First-principles data

According to RPBE//r2SCAN+rVV10, the removal of one surface atom as GeCl2(g) on mixed H/Cl-terminated Ge(111), made from the one-H-per-top-Ge-atom surface by replacing 4.8 H per nm² with Cl (1.25 nm^2 surface supercell) (remark: not checked against measurements; an upper bound) has an E_removal (easiest site found, any ligands from the surface) of 2.02 eV.